DFT results

Q: What does DFT (r2SCAN) give for CaCs2Cl4 (I4/mmm)?
A: The theoretical density is 2.97 g/cm³, the E_hull (compound itself excluded from the hull) is 0 meV atom⁻¹ and the cohesive energy per atom is 3.76 eV/atom.